Computed values

crystal	system	method	remark	lower bound on the uptake rate on Cu(111) relative to that on SiOCH at 150 °C, as log10	lower bound on the uptake rate on Cu(111) relative to that on SiOCH at 250 °C, as log10	lower bound on the uptake rate on Cu(111) relative to that on SiOCH at 350 °C, as log10	upper bound on log10 of the uptake-rate ratio, Cu(111) to SiOCH, at 150 °C	upper bound on log10 of the uptake-rate ratio, Cu(111) to SiOCH, at 250 °C	upper bound on log10 of the uptake-rate ratio, Cu(111) to SiOCH, at 350 °C
bare Cu(111) versus methylated amorphous SiO2 (a model of SiOCH), with 2.8 Si-CH3 and 1.4 OH per nm²	initial uptake of bis(ethylcyclopentadienyl)ruthenium after the inhibitor (dimethylamino)dimethyl(3,3,3-trifluoropropyl)silane (100 Pa; a full layer wherever it stays), precursor at 10 Pa	transition-state theory on optB88-vdW//r2SCAN+rVV10 (no better than guessing on published processes)	r2SCAN+rVV10 missed its lab check on sticking probabilities; first steps on ideal surfaces, not a film's selectivity; one patch of a glass that a learned potential made; the limits are for a further step that takes 1 s or no time; the slab may have a lower form; this approach missed its lab check on selectivity; uptake on Cu(111) may be too high; uptake on SiOCH may be too high	19.9	15.2	12.3	24.9	18.6	15.2